At the PBEsol level, BaSrMg2Co2Ga4 (P4/mmm) ((2,2) superlattice) shows a theoretical band gap of 0.00 eV.
At the r2SCAN+rVV10 level, TaOF2 (P4/mmm) shows a theoretical band gap of 0.00 eV.
According to r²SCAN, Sr4CdInSi2 (Pmm2) ((2,2) superlattice) has a theoretical band gap of 0.00 eV.
According to HSE06, Mo2RhCo (I4/mmm) has a theoretical band gap of 0.00 eV.